Calculated properties

CsLiMg3Co8Si16O40F8 in C2/m
functional: r2SCAN+U+rVV10
remark: the magnetic order is undecided
magnetic moment per atom: 0.31 μ_B/atom